Computed values

amorphous Ga-Zn oxide (Ga:Zn = 1:1), Zn atom (neighbours O at 1.87, 1.89 and 2.02 Å; H at 1.90 Å; nearest metal Zn at 2.74 Å; 1.9 Å from the defect) at interstitial H (charge 0; as H on metal; nearest metals Zn at 1.8 Å, Zn at 1.9 Å, Zn at 2.2 Å, Zn at 2.6 Å and Zn at 2.8 Å) by HSE06 on r2SCAN geometries (remark: a learned potential made the glass; the structure isn't a minimum in HSE06; the isotropic part lacks core polarization; this form is never the stable one in HSE06) -> zinc-67 isotropic hyperfine constant -48.1 MHz, principal ⁶⁷Zn HFCC (smallest in magnitude) -37.3 MHz, intermediate-magnitude principal value of the ⁶⁷Zn hyperfine tensor -48.1 MHz, ⁶⁷Zn hyperfine tensor eigenvalue of greatest magnitude -58.8 MHz
amorphous InGaZnO_x (In/Ga/Zn molar ratio 2/1/3), Zn atom (neighbours O at 1.90, 1.94 and 2.09 Å; H at 1.70 Å; nearest metal In at 3.04 Å; 1.7 Å from the defect) at an O vacancy holding one H (charge 0; as H on metal; the missing O was bonded to 2 In and 1 Zn; nearest metals Zn at 1.8 Å, In at 2.1 Å, In at 2.3 Å, In at 3.4 Å and Zn at 3.4 Å) by r2SCAN (remark: not checked against measurements; a learned potential made the glass; it may ionize in a larger cell; the isotropic part lacks core polarization; this form is never the stable one in HSE06) -> zinc-67 isotropic hyperfine constant 44.4 MHz, principal ⁶⁷Zn HFCC (smallest in magnitude) 41.4 MHz, intermediate-magnitude principal value of the ⁶⁷Zn hyperfine tensor 42.4 MHz, ⁶⁷Zn hyperfine tensor eigenvalue of greatest magnitude 49.5 MHz
amorphous InGaZnO_x (In/Ga/Zn molar ratio 1/3/6), Zn atom (neighbours O at 1.92, 1.96, 1.97 and 1.98 Å; nearest metal Zn at 2.97 Å; 4.26 Å from the defect) at interstitial H (charge 0; as H on metal; nearest metals Ga at 1.8 Å, Ga at 2.5 Å, Zn at 2.7 Å, Zn at 3.1 Å and Zn at 3.3 Å) by HSE06 on r2SCAN geometries (remark: a learned potential made the glass; the isotropic part lacks core polarization; this form is never the stable one in HSE06) -> zinc-67 isotropic hyperfine constant -6.4 MHz, principal ⁶⁷Zn HFCC (smallest in magnitude) -2.6 MHz, intermediate-magnitude principal value of the ⁶⁷Zn hyperfine tensor -7.8 MHz, ⁶⁷Zn hyperfine tensor eigenvalue of greatest magnitude -8.8 MHz
In-Zn-O in the amorphous phase (In:Zn at. ratio 1:3), Zn atom (neighbours O at 2.02, 2.05, 2.06 and 2.24 Å; H at 1.76 Å; nearest metal Zn at 2.76 Å; 1.76 Å from the defect) at interstitial H (charge 0; as H on metal; nearest metals Zn at 1.7 Å, Zn at 1.8 Å, Zn at 2.5 Å, Zn at 2.8 Å and Zn at 2.8 Å) by HSE06 on r2SCAN geometries (remark: a learned potential made the glass; the structure isn't a minimum in HSE06; the isotropic part lacks core polarization; this form is never the stable one in HSE06) -> zinc-67 isotropic hyperfine constant -41.7 MHz, principal ⁶⁷Zn HFCC (smallest in magnitude) -23.2 MHz, intermediate-magnitude principal value of the ⁶⁷Zn hyperfine tensor -47.5 MHz, ⁶⁷Zn hyperfine tensor eigenvalue of greatest magnitude -54.4 MHz
In-Zn-O in the amorphous phase (In:Zn at. ratio 1:5), Zn atom (neighbours O at 1.86, 1.94 and 1.98 Å; nearest metal Zn at 2.62 Å; 2.21 Å from the defect) at an O vacancy holding one H (charge 0; as H on metal; the missing O was bonded to 1 In and 2 Zn; nearest metals In at 1.7 Å, Zn at 2.2 Å, Zn at 2.5 Å, Zn at 2.6 Å and Zn at 3.1 Å) by HSE06 on r2SCAN geometries (remark: not checked against measurements; a learned potential made the glass; the isotropic part lacks core polarization; this form is never the stable one in HSE06) -> zinc-67 isotropic hyperfine constant 11.2 MHz, principal ⁶⁷Zn HFCC (smallest in magnitude) 4.0 MHz, intermediate-magnitude principal value of the ⁶⁷Zn hyperfine tensor 7.0 MHz, ⁶⁷Zn hyperfine tensor eigenvalue of greatest magnitude 22.7 MHz
amorphous InGaZnO_x (In/Ga/Zn molar ratio 2/1/2), Zn atom (neighbours O at 1.84, 1.87 and 2.16 Å; nearest metal Zn at 2.81 Å; 2.08 Å from the defect) at an O vacancy (charge +1; the missing O was bonded to 1 In and 3 Zn; nearest metals Zn at 1.5 Å, Zn at 2.1 Å, In at 2.5 Å, Zn at 3.5 Å and Ga at 3.6 Å) by LAK on r2SCAN geometries (remark: not checked against measurements; a learned potential made the glass; it may ionize in a larger cell; the isotropic part lacks core polarization; this form is never the stable one in HSE06) -> zinc-67 isotropic hyperfine constant 56.6 MHz, principal ⁶⁷Zn HFCC (smallest in magnitude) 47.1 MHz, intermediate-magnitude principal value of the ⁶⁷Zn hyperfine tensor 53.1 MHz, ⁶⁷Zn hyperfine tensor eigenvalue of greatest magnitude 69.7 MHz
Ga-Zn-O in the amorphous phase (Ga:Zn at. ratio 1:2), Zn atom (neighbours O at 1.93, 1.97 and 2.02 Å; H at 2.25 Å; nearest metal Zn at 2.89 Å; 2.18 Å from the defect) at an O vacancy holding one H (charge 0; as H on metal; the missing O was bonded to 1 Ga and 3 Zn; nearest metals Ga at 1.8 Å, Zn at 2.1 Å, Zn at 2.2 Å, Zn at 3.0 Å and Ga at 3.3 Å) by HSE06 on r2SCAN geometries (remark: not checked against measurements; a learned potential made the glass; the isotropic part lacks core polarization; this form is never the stable one in HSE06) -> zinc-67 isotropic hyperfine constant 87.5 MHz, principal ⁶⁷Zn HFCC (smallest in magnitude) 81.8 MHz, intermediate-magnitude principal value of the ⁶⁷Zn hyperfine tensor 86.5 MHz, ⁶⁷Zn hyperfine tensor eigenvalue of greatest magnitude 94.1 MHz
In-Zn-O in the amorphous phase (In:Zn at. ratio 1:2), Zn atom (neighbours O at 1.90, 1.92 and 1.96 Å; nearest metal In at 2.86 Å; 3.41 Å from the defect) at an O vacancy holding one H (charge 0; as H on metal; the missing O was bonded to 4 Zn; nearest metals Zn at 1.7 Å, Zn at 1.8 Å, Zn at 2.3 Å, Zn at 3.2 Å and Zn at 3.4 Å) by r2SCAN (remark: not checked against measurements; a learned potential made the glass; the isotropic part lacks core polarization; this form is never the stable one in HSE06) -> zinc-67 isotropic hyperfine constant -22.7 MHz, principal ⁶⁷Zn HFCC (smallest in magnitude) -20.6 MHz, intermediate-magnitude principal value of the ⁶⁷Zn hyperfine tensor -20.7 MHz, ⁶⁷Zn hyperfine tensor eigenvalue of greatest magnitude -26.7 MHz
amorphous In-Zn oxide (In:Zn = 2:1), metal with the most spin at interstitial H (charge 0; with a neutral H atom or a hole on O) by LAK on r2SCAN geometries (remark: a learned potential made the glass; the isotropic part lacks core polarization; such forms are almost never the stable ones; most sites ionize in HSE06) -> isotropic ⁶⁷Zn hyperfine coupling (mean over 4 sites where that is Zn) -51.0 MHz, isotropic ⁶⁷Zn hyperfine coupling (lowest of 4 sites where that is Zn) -77.0 MHz, isotropic ⁶⁷Zn hyperfine coupling (highest of 4 sites where that is Zn) -31.0 MHz, scatter (1σ) of the isotropic ⁶⁷Zn hyperfine coupling (over 4 sites where that is Zn) 23 MHz
amorphous InGaZnO_x (In/Ga/Zn molar ratio 1/1/4), Zn atom (neighbours O at 1.94, 1.99 and 2.09 Å; H at 1.80 and 1.95 Å; nearest metal Zn at 2.96 Å; 1.8 Å from the defect) at an O vacancy holding two H (charge +1; as two H on metals; the missing O was bonded to 2 In and 2 Zn; nearest metals Zn at 2.0 Å, In at 2.0 Å, Zn at 2.2 Å, In at 2.9 Å and Ga at 3.0 Å) by LAK on r2SCAN geometries (remark: a learned potential made the glass; the structure isn't a minimum in HSE06; the isotropic part lacks core polarization; this form is never the stable one in HSE06) -> zinc-67 isotropic hyperfine constant -31.1 MHz, principal ⁶⁷Zn HFCC (smallest in magnitude) -19.7 MHz, intermediate-magnitude principal value of the ⁶⁷Zn hyperfine tensor -30.1 MHz, ⁶⁷Zn hyperfine tensor eigenvalue of greatest magnitude -43.4 MHz
amorphous In-Ga-Zn oxide (In:Ga:Zn = 1:3:2), Zn atom (neighbours O at 1.95, 1.97, 2.05 and 2.43 Å; nearest metal Ga at 2.70 Å; 1.87 Å from the defect) at an O vacancy holding one H (charge 0; as H on metal; the missing O was bonded to 2 Ga and 1 Zn; nearest metals Ga at 1.7 Å, Zn at 1.9 Å, Ga at 1.9 Å, Ga at 2.9 Å and Zn at 3.5 Å) by HSE06 on r2SCAN geometries (remark: not checked against measurements; a learned potential made the glass; the isotropic part lacks core polarization; this form is never the stable one in HSE06) -> zinc-67 isotropic hyperfine constant 167 MHz, principal ⁶⁷Zn HFCC (smallest in magnitude) 156 MHz, intermediate-magnitude principal value of the ⁶⁷Zn hyperfine tensor 157 MHz, ⁶⁷Zn hyperfine tensor eigenvalue of greatest magnitude 188 MHz
Ga-Zn-O in the amorphous phase (Ga:Zn at. ratio 1:5), Zn atom (neighbours O at 1.90, 1.99 and 2.06 Å; nearest metal Zn at 2.73 Å; 1.7 Å from the defect) with the most spin in its sphere at an O vacancy (charge +1; the missing O was bonded to 1 Ga and 2 Zn; nearest metals Zn at 1.7 Å, Zn at 1.8 Å, Ga at 2.5 Å, Zn at 2.7 Å and Zn at 2.8 Å) by HSE06 on r2SCAN geometries (remark: not checked against measurements; a learned potential made the glass; the isotropic part lacks core polarization; this form is never the stable one in HSE06) -> zinc-67 isotropic hyperfine constant 336 MHz, principal ⁶⁷Zn HFCC (smallest in magnitude) 323 MHz, intermediate-magnitude principal value of the ⁶⁷Zn hyperfine tensor 325 MHz, ⁶⁷Zn hyperfine tensor eigenvalue of greatest magnitude 360 MHz
amorphous In-Ga-Zn oxide (In:Ga:Zn = 4:1:1), Zn atom (neighbours O at 1.91, 1.94, 2.05 and 2.08 Å; H at 1.99 Å; nearest metal In at 2.99 Å; 1.99 Å from the defect) at interstitial H (charge 0; as H on metal; nearest metals Zn at 2.0 Å, In at 2.2 Å, Zn at 2.6 Å, In at 2.8 Å and In at 3.1 Å) by HSE06 on r2SCAN geometries (remark: a learned potential made the glass; the structure isn't a minimum in HSE06; the isotropic part lacks core polarization; this form is never the stable one in HSE06) -> zinc-67 isotropic hyperfine constant -43.2 MHz, principal ⁶⁷Zn HFCC (smallest in magnitude) -38.2 MHz, intermediate-magnitude principal value of the ⁶⁷Zn hyperfine tensor -41.9 MHz, ⁶⁷Zn hyperfine tensor eigenvalue of greatest magnitude -49.5 MHz
Ga-Zn-O in the amorphous phase (Ga:Zn at. ratio 2:1), Zn atom (neighbours O at 1.98, 1.98, 2.06 and 2.15 Å; nearest metal Ga at 2.82 Å; 2.01 Å from the defect) at an O vacancy (charge +1; the missing O was bonded to 2 Ga and 1 Zn; nearest metals Ga at 1.6 Å, Zn at 2.0 Å, Ga at 2.5 Å, Zn at 2.9 Å and Ga at 3.1 Å) by LAK on r2SCAN geometries (remark: not checked against measurements; a learned potential made the glass; the isotropic part lacks core polarization; this form is never the stable one in HSE06) -> zinc-67 isotropic hyperfine constant 34.5 MHz, principal ⁶⁷Zn HFCC (smallest in magnitude) 29.5 MHz, intermediate-magnitude principal value of the ⁶⁷Zn hyperfine tensor 32.8 MHz, ⁶⁷Zn hyperfine tensor eigenvalue of greatest magnitude 41.0 MHz
amorphous InGaZnO4 of low density (5.24 g/cm³), Zn atom (neighbours O at 1.81, 1.83 and 2.02 Å; nearest metal Ga at 3.02 Å; 2.45 Å from the defect) at an O vacancy (charge +1; the missing O was bonded to 1 Ga and 3 Zn; nearest metals Ga at 1.8 Å, Zn at 2.5 Å, Zn at 2.5 Å, Zn at 2.7 Å and Zn at 3.7 Å) by r2SCAN (remark: not checked against measurements; a learned potential made the glass; the isotropic part lacks core polarization; this form is never the stable one in HSE06) -> zinc-67 isotropic hyperfine constant -6.1 MHz, principal ⁶⁷Zn HFCC (smallest in magnitude) -2.6 MHz, intermediate-magnitude principal value of the ⁶⁷Zn hyperfine tensor -6.3 MHz, ⁶⁷Zn hyperfine tensor eigenvalue of greatest magnitude -9.4 MHz
amorphous InGaZnO_x (In/Ga/Zn molar ratio 5/1/6), Zn atom (neighbours O at 1.99, 1.99, 2.00 and 2.05 Å; H at 1.96 Å; nearest metal Ga at 2.77 Å; 1.96 Å from the defect) at an O vacancy holding two H (charge +1; as two H on metals; the missing O was bonded to 4 Zn; nearest metals Zn at 1.8 Å, Zn at 1.9 Å, Zn at 1.9 Å, Zn at 2.1 Å and Ga at 3.5 Å) by HSE06 on r2SCAN geometries (remark: a learned potential made the glass; the structure isn't a minimum in HSE06; the isotropic part lacks core polarization; this form is never the stable one in HSE06) -> zinc-67 isotropic hyperfine constant -10.9 MHz, principal ⁶⁷Zn HFCC (smallest in magnitude) -6.5 MHz, intermediate-magnitude principal value of the ⁶⁷Zn hyperfine tensor -10.6 MHz, ⁶⁷Zn hyperfine tensor eigenvalue of greatest magnitude -15.5 MHz
amorphous InGaZnO_x (In/Ga/Zn molar ratio 5/1/3), metal with the most spin at an O vacancy (charge +1) by r2SCAN (remark: not checked against measurements; a learned potential made the glass; the isotropic part lacks core polarization; such forms are almost never the stable ones; most sites may ionize in a larger cell) -> isotropic ⁶⁷Zn hyperfine coupling (mean over 4 sites where that is Zn) 310 MHz, isotropic ⁶⁷Zn hyperfine coupling (lowest of 4 sites where that is Zn) 239 MHz, isotropic ⁶⁷Zn hyperfine coupling (highest of 4 sites where that is Zn) 386 MHz, scatter (1σ) of the isotropic ⁶⁷Zn hyperfine coupling (over 4 sites where that is Zn) 78 MHz
In-Zn-O in the amorphous phase (In:Zn at. ratio 5:1), Zn atom (neighbours O at 1.94, 2.03 and 2.07 Å; H at 1.72 and 1.77 Å; nearest metal Zn at 2.82 Å; 1.72 Å from the defect) at an O vacancy holding two H (charge +1; as two H on metals; the missing O was bonded to 4 In and 1 Zn; nearest metals Zn at 1.9 Å, In at 2.4 Å, In at 2.6 Å, In at 2.8 Å and In at 2.8 Å) by r2SCAN (remark: a learned potential made the glass; the structure isn't a minimum in HSE06; the isotropic part lacks core polarization; this form is never the stable one in HSE06) -> zinc-67 isotropic hyperfine constant -56.4 MHz, principal ⁶⁷Zn HFCC (smallest in magnitude) -42.5 MHz, intermediate-magnitude principal value of the ⁶⁷Zn hyperfine tensor -57.8 MHz, ⁶⁷Zn hyperfine tensor eigenvalue of greatest magnitude -68.9 MHz
amorphous Ga-Zn oxide (Ga:Zn = 5:1), Zn atom (neighbours O at 1.99, 2.03, 2.21 and 2.42 Å; H at 1.82 Å; nearest metal Ga at 3.00 Å; 1.82 Å from the defect) at an O vacancy holding one H (charge 0; as H on metal; the missing O was bonded to 2 Ga and 1 Zn; nearest metals Ga at 1.9 Å, Ga at 2.0 Å, Zn at 2.3 Å, Ga at 3.2 Å and Ga at 3.3 Å) by LAK on r2SCAN geometries (remark: not checked against measurements; a learned potential made the glass; it may ionize in a larger cell; the isotropic part lacks core polarization; this form is never the stable one in HSE06) -> zinc-67 isotropic hyperfine constant 23.8 MHz, principal ⁶⁷Zn HFCC (smallest in magnitude) 21.9 MHz, intermediate-magnitude principal value of the ⁶⁷Zn hyperfine tensor 22.7 MHz, ⁶⁷Zn hyperfine tensor eigenvalue of greatest magnitude 26.8 MHz
In-Zn-O in the amorphous phase (In:Zn at. ratio 1:1), Zn atom (neighbours O at 1.90, 2.01, 2.02 and 2.05 Å; nearest metal In at 2.97 Å; 4.91 Å from the defect) at an O vacancy (charge +1; the missing O was bonded to 1 In and 3 Zn; nearest metals In at 1.7 Å, Zn at 2.2 Å, Zn at 2.4 Å, Zn at 2.9 Å and Zn at 3.3 Å) by r2SCAN (remark: not checked against measurements; a learned potential made the glass; it may ionize in a larger cell; the isotropic part lacks core polarization; this form is never the stable one in HSE06) -> zinc-67 isotropic hyperfine constant 10.2 MHz, principal ⁶⁷Zn HFCC (smallest in magnitude) 9.3 MHz, intermediate-magnitude principal value of the ⁶⁷Zn hyperfine tensor 9.7 MHz, ⁶⁷Zn hyperfine tensor eigenvalue of greatest magnitude 11.5 MHz
amorphous InGaZnO_x (In/Ga/Zn molar ratio 3/1/2), Zn atom (neighbours O at 1.91, 1.94, 2.00 and 2.04 Å; nearest metal In at 3.05 Å; 4.03 Å from the defect) at interstitial H (charge 0; as H on metal; nearest metals Zn at 1.9 Å, In at 2.1 Å, In at 2.4 Å, Zn at 2.8 Å and In at 3.3 Å) by LAK on r2SCAN geometries (remark: a learned potential made the glass; the structure isn't a minimum in HSE06; the isotropic part lacks core polarization; this form is never the stable one in HSE06) -> zinc-67 isotropic hyperfine constant -5.1 MHz, principal ⁶⁷Zn HFCC (smallest in magnitude) -0.9 MHz, intermediate-magnitude principal value of the ⁶⁷Zn hyperfine tensor -5.7 MHz, ⁶⁷Zn hyperfine tensor eigenvalue of greatest magnitude -8.6 MHz
amorphous InGaZnO_x (In/Ga/Zn molar ratio 1/2/1), Zn atom (neighbours O at 1.88, 1.92 and 2.00 Å; nearest metal Ga at 3.10 Å; 2.35 Å from the defect) at an O vacancy (charge +1; the missing O was bonded to 1 In, 1 Ga and 1 Zn; nearest metals Ga at 1.9 Å, Zn at 2.3 Å, In at 2.5 Å, Ga at 3.2 Å and Zn at 3.2 Å) by HSE06 on r2SCAN geometries (remark: not checked against measurements; a learned potential made the glass; the isotropic part lacks core polarization; this form is never the stable one in HSE06) -> zinc-67 isotropic hyperfine constant 13.5 MHz, principal ⁶⁷Zn HFCC (smallest in magnitude) 11.8 MHz, intermediate-magnitude principal value of the ⁶⁷Zn hyperfine tensor 13.0 MHz, ⁶⁷Zn hyperfine tensor eigenvalue of greatest magnitude 15.8 MHz